Task: estimate the r2SCAN meta-GGA result for a Ga atom (bonded to 4 O; 3.46 Å from the defect) at interstitial H (charge -1; as H on metal; nearest metals Zn at 1.8 Å, In at 1.9 Å, Zn at 2.8 Å, Ga at 3.0 Å and Zn at 3.2 Å) in amorphous 1:2:1 indium-gallium-zinc oxide (remark: such values missed their lab check; a learned potential made the glass; usually not the lowest form at this charge; includes a lasting rearrangement of the glass; the sign means little, as η is near 1).
Answer: ⁷¹Ga C_Q 21.0 MHz and electric field gradient asymmetry parameter 0.92

Q: What does r2SCAN+rVV10 give for the reaction O-[C4H12NSi]* + AlMe3 → O-AlMe2* + [C4H12NSi]Me (AlMe3 = trimethylaluminium) at a full inhibitor layer of bis(dimethylamino)dimethylsilane (bound by SiMe2(NMe2)2 + H* → SiC4H12N* + C2H7N; 2.1 per nm²) on amorphous SiO2 with 4.1 OH per nm² (1.45 nm² cell) (remark: one patch of a glass that a learned potential made; the slab has a lower form)?
A: The Si–C distance between the reacting atoms in the transition state is 1.97 Å, the Al–O distance between the reacting atoms in the transition state is 2.46 Å, the Si–O distance between the reacting atoms in the transition state is 1.88 Å and the Al–C distance between the reacting atoms in the transition state is 2.40 Å.